Computed values

orthorhombic ScGe(111) on an orthorhombic ScSi(111) substrate / r²SCAN+rVV10 / work of separation W_sep: 2.73 J/m2 / shortest interfacial contact distance: 2.50 Å / V_CPD: 0.0499 eV
bct In(101) on a CrB-type TaB(001) substrate / r²SCAN+rVV10 / work of separation W_sep: 2.54 J/m2 / shortest interfacial contact distance: 2.40 Å / V_CPD: 0.321 eV
trigonal Co2AlSi2(0001) on a monoclinic BiVO4(11-1) substrate / r²SCAN+rVV10 / shortest interfacial contact distance: 1.67 Å / interfacial dipole shift: 0.873 eV
Pt3Cr on amorphous HfO2 / r²SCAN with HSE06 band edges (remark: a learned potential made the glass; doubtful) / hole barrier height: 3.08 eV
film of monoclinic SrNb2O6(101) on TiO2(101) (P42/mnm) / r²SCAN+rVV10 with HSE06 band edges / Ev(SrNb2O6) - Ev(TiO2): -1.10 eV / Ec(SrNb2O6) - Ec(TiO2): 0.0356 eV
film of hexagonal CuAlO2(11-20) on cubic ZrO2(110) / r²SCAN+rVV10 with HSE06 band edges / Ev(CuAlO2) - Ev(ZrO2): 1.63 eV / Ec(CuAlO2) - Ec(ZrO2): 0.138 eV
monoclinic HfSnO4 in No. 13 / DFT (r2SCAN) / volumetric mass density: 8.27 g/cc / energy relative to competing phases: 29 meV per atom / cohesion energy: 6.30 eV per atom
vertical Mo0.5W0.5Te2/ZrS2 heterostructure of monolayers / HSE06 with r²SCAN's spin-orbit shift (remark: unreliable, as it has next to no gap) / computed Eg(ZrS2): 1.98 eV / computed Eg(Mo0.5W0.5Te2): 1.29 eV
tetragonal Nb5Se4(110) on a tetragonal AgAlSe2(110) substrate, fit 2 / r²SCAN+rVV10 (remark: this method failed a lab check: work of separation) / work of separation W_sep: 0.641 J/m2
PtGa2/AlSb(001) / r²SCAN with HSE06 band edges (remark: this method failed a lab check: a barrier's change between two contacts on one III–V crystal; this method failed a lab check: a barrier's change between two nitrides or other such compounds on Si or Ge) / electron barrier height: 0.566 eV / hole barrier height: 1.01 eV
vertical BiOCl/HfS2 heterostructure of monolayers / r²SCAN+rVV10 with HSE06 band edges (remark: this method failed a lab check: barrier for holes) / Ev(HfS2) - Ev(BiOCl): 1.29 eV
Au(111) on TiO2-ended SrTiO3(001) (cubic perovskite structure) / r²SCAN+rVV10 with HSE06 band edges / electron barrier height: 0.810 eV